r²SCAN run on monoclinic W₁₅InB₁₆ (space group C2) finished: theoretical density = 15.06 g/cm³, ΔE vs. competing phases = 125 meV per atom, cohesive energy per atom = 7.15 eV atom⁻¹, Fermi-level density of states = 0.36 per eV per atom